Co substituting for Al at the Σ7 (321)[-111] symmetric tilt grain boundary in CsCl-type NiAl (3.26 solute atoms per nm²) was studied in LDA + Landauer transport (remark: the same calculation in r2SCAN missed its lab check on pure metals' clean boundaries; the functionals differ widely on the added resistance; what a magnetic solute adds depends strongly on the functional; may not be converged), where its specific resistance of one spin channel alone (spin up) equals 1.47 fΩ m² and its specific resistance of one spin channel alone (spin down) equals 1.73 fΩ m². the Si-terminated fluorite CoSi2(111) / 4 atomic planes of hcp Ti(0001) / Si-terminated fluorite CoSi2(111) junction (layers named in order from the bottom, domain matching 7:12:7 in surface cells, strain within 1.5%, close-packed rows offset in azimuth by 11° then 11° relative to the preceding layer, two leads crystallographically aligned) was studied in PBEsol + Landauer transport (remark: the same calculation in r2SCAN missed its lab check on sharp joins of pure metals; an idealized interface; a layer is distorted or partly rebuilt; its magnetic state is unsure), where its specific resistance of one spin channel alone (spin up) equals 6.87 fΩ m² and its specific resistance of one spin channel alone (spin down) equals 6.87 fΩ m². Within r²SCAN + Landauer transport, Mn replacing Ti at the (131) twin boundary of C54-type TiSi2 (2.74 solute atoms per nm², with a the shortest axis and c the longest) (remark: this method missed its lab check on pure metals' clean boundaries; the functionals differ widely on the added resistance; what a magnetic solute adds depends strongly on the functional; the functionals differ on the solute's moment; may not be converged) is found to have a specific resistance of one spin channel alone (spin up) of 4.49 fΩ m² and a specific resistance of one spin channel alone (spin down) of 3.64 fΩ m². Within LDA + Landauer transport, Co at the Σ5 CSL twist boundary on the (001) plane of fcc Ir (substitutional (Ir replaced), solute loading 1.35 atoms per nm²) (remark: the same calculation in r2SCAN missed its lab check on pure metals' clean boundaries; what a magnetic solute adds depends strongly on the functional; the functionals differ on the solute's moment; may not be converged) is found to have a specific resistance of one spin channel alone (spin up) of 1.23 fΩ m² and a specific resistance of one spin channel alone (spin down) of 1.21 fΩ m².